DFT results

transition-state theory on r2SCAN+rVV10 run on bare ruthenium(0001), reaction C8H17S* → C8H16 + SH* at a full inhibitor layer of 1-octanethiol (bound by OctSH → C8H17S* + ½ H2; 5.7 per nm²), 1.57 nm² of surface per supercell (remark: this method missed its lab check on layers' densities and losses; with estimated vibrations) finished: log10 of the first-order rate constant for desorption of the gaseous product in s⁻¹ at 250 °C = 7.0